First-principles data

We ran ωB97M-V/SMD//B3LYP-D4 on Si–O bond cleavage in Si(OH)2F-OSiH3 (a cluster model of SiO2) by H3PO4 together with H3O⁺ in aqueous solution (associative reaction path, 1 M etchant as a preformed complex, 3 added explicit waters) (remark: this method missed its lab check) and found that its Gibbs energy change ΔG for forming the prereaction complex from the separated reactants at 25 °C is 22.4 kJ/mol, its Gibbs free energy of the first transition state (Si-O bond formation) relative to the separated reactants at 25 °C is 39.4 kJ/mol, its Gibbs free energy of the first intermediate (adduct) relative to the separated reactants at 25 °C is 23.3 kJ/mol, its Gibbs free energy of the second intermediate (adduct) relative to the separated reactants at 25 °C is 65.2 kJ/mol and its relative free energy of the product complex (PC) at 25 °C, with the sum of the isolated reactants set to zero is 30.3 kJ/mol.
We ran r²SCAN-D4/SMD//B3LYP-D4 on the aqueous cleavage of the Ge-Ge bond of GeH3-GeH3 (a cluster model of germanium) by water (neat H₂O, direct path not via an adduct, 3 added explicit H₂O) (remark: this method missed its lab check) and found that its Gibbs energy change ΔG for forming the prereaction complex from the separated reactants at 25 °C is 21.4 kJ/mol, its intermediate free energy referenced to the free reactants (bond broken, entering group bonded to the centre, 25 °C) is 137.5 kJ/mol, its Gibbs free energy of the second transition state (H transfer) relative to the separated reactants at 25 °C is 139.2 kJ/mol and its relative free energy of the product complex (PC) at 25 °C, with the sum of the isolated reactants set to zero is 35.2 kJ/mol.
We ran r²SCAN-D4/SMD//B3LYP-D4 on Si-Si bond oxidation by H2SO5 in water (silicon cluster model SiH2(SiH3)-SiH3) (3 additional explicit water molecules, 1 M preassociated etchant, single-step oxidation) (remark: this method missed its lab check) and found that its Gibbs energy change ΔG for forming the prereaction complex from the separated reactants at 25 °C is 32.1 kJ/mol, its Gibbs energy of the transition state relative to the separated reactants (2 Si-O bonds form, Si-Si breaks, O-O breaks and 2 H transfers, 25 °C) is 82.4 kJ/mol and its relative free energy of the product complex (PC) at 25 °C, with the sum of the isolated reactants set to zero is -450.8 kJ/mol.
When hydrolytic Si–O bond scission in water for the SiH(OSiH3)2–OSiH3 cluster model of hydrogen silsesquioxane (HSQ) (in neat water with 3 additional explicit waters, associative route) is calculated with ωB97M-V/C-PCM//B3LYP-D4 (remark: this method missed its lab check), the Gibbs energy change ΔG for forming the prereaction complex from the separated reactants at 25 °C is 31.5 kJ/mol, the Gibbs free energy of the first transition state (Si-O bond formation) relative to the separated reactants at 25 °C is 59.7 kJ/mol, the Gibbs free energy of the first intermediate (adduct) relative to the separated reactants at 25 °C is 60.2 kJ/mol, the Gibbs free energy of the second intermediate (adduct) relative to the separated reactants at 25 °C is 93.9 kJ/mol and the relative free energy of the product complex (PC) at 25 °C, with the sum of the isolated reactants set to zero is 36.6 kJ/mol.